First-principles data

- clean Ge(111)-2×2 adatom surface, reaction SiH2Cl2(g) → SiH2Cl* + Cl* (dissociative adsorption; SiH2Cl goes to the Ge rest atom and Cl to the Ge adatom) at an adatom and the nearest rest atom (bare Ge and bare Ge), 1.66 nm² cell: transition-state theory on rev-vdW-DF2//r2SCAN+rVV10 (remark: r2SCAN+rVV10 missed its lab check on barriers) base-10 logarithm of the per-site rate (s⁻¹, per free site) of barrier crossing from the gas at 1 Torr and 300 °C -1.1, base-10 logarithm of the per-site rate (s⁻¹, per free site) of barrier crossing from the gas at 1 Torr and 400 °C -0.7, base-10 logarithm of the per-site rate (s⁻¹, per free site) of barrier crossing from the gas at 1 Torr and 500 °C -0.5, log10 k (s⁻¹) for barrier crossing from the adsorbed state, 300 °C 6.8, log10 k (s⁻¹) for barrier crossing from the adsorbed state, 400 °C 7.5, log10 k (s⁻¹) for barrier crossing from the adsorbed state, 500 °C 8.0
- amorphous In-Ga-Zn-O (In:Ga:Zn = 2:1:2), O atom (bonded to 1 In and 3 Zn at 1.99 to 2.20 Å), defect-free, quenched sample 1: HSE06 on r2SCAN geometries (remark: such values missed their lab check; a learned potential made the glass) NQCC C_Q for ¹⁷O -1.56 MHz
- monoclinic ZrO2(-111), hydroxylated (4.5 bridging OH per nm²), MoCl5 adsorbed on a full inhibitor layer of (dimethylamino)trimethylsilane (bound by SiMe3(NMe2) + H* → SiC3H9* + C2H7N; 3.0 per nm²), 1.33 nm² cell, gas at 10 Pa: transition-state theory on optB88-vdW//r2SCAN+rVV10 (remark: not checked against measurements; with estimated vibrations) log10 of the equilibrium site occupancy (fraction of sites) by the intact molecule at 400 °C, neglecting reactions -9.4
- amorphous SiO2 with 4.1 OH per nm², O atom (in a molecule with no bond to the surface; bonded to H and C; accepting an H bond from O, donating an H bond to O) of intact adsorbed iPrOH, coverage 0.69 per nm²: HSE06 ΔSCF on r2SCAN+rVV10 geometries (remark: not checked against measurements; one small patch, and a learned potential made the glass; the surface is metastable, as it has a lower form) core-level O 1s binding-energy shift (relative to O bonded to H and C in gaseous iPrOH) -0.21 eV
- H-covered Ge(001)-2×1, reaction H* + H* → H2(g) (recombinative desorption) at the two atoms of one dimer (Ge-H and Sn-H), 2.56 nm² cell: HSE06-D3(BJ)//r2SCAN+rVV10 (remark: r2SCAN+rVV10 missed its lab check on barriers; a higher saddle may lie on the way; the surface rearranged as it relaxed) Ea 1.85 eV, backward barrier from the adsorbed products 0.91 eV
- amorphous Si3N4 with 4.3 NH2 and 4.3 NH per nm², carrying the product of N-H* + RuCp2 → N-Ru(C5H5)* + CpH, H2 adsorbed, 1.16 nm² cell, gas at 10 Pa: transition-state theory on ωB97M-V//r2SCAN+rVV10 (remark: not checked against measurements; one patch of a glass that a learned potential made; the reference surface relaxed to a lower form; the slab has a lower form) log10 of the equilibrium site occupancy (fraction of sites) by the intact molecule at 250 °C, neglecting reactions -8.0
- gaseous C2F2, name: difluoroacetylene: binary-encounter-Bethe (BEB) theory on Hartree-Fock orbitals with an ωB97M-V threshold (remark: not checked against measurements) ionization rate constant Kiz for Maxwellian electrons at Te = 2 eV 8.6e-17 m³/s, ionization rate constant Kiz for Maxwellian electrons at Te = 3 eV 7.5e-16 m³/s, ionization rate constant Kiz for Maxwellian electrons at Te = 5 eV 5.1e-15 m³/s, ionization rate constant Kiz for Maxwellian electrons at Te = 10 eV 2.8e-14 m³/s
- F–Si pair (neutral atoms, isolated), lowest electronic state found, classical scattering by the repulsive part of the potential, by centre-of-mass energy: scalar-relativistic Hartree-Fock (remark: not checked against measurements) momentum-transport cross section for collisions at 100 eV 2.09 Å², momentum-transport cross section for collisions at 300 eV 1.18 Å², momentum-transport cross section for collisions at 1000 eV 0.479 Å², momentum-transport cross section for collisions at 3000 eV 0.191 Å²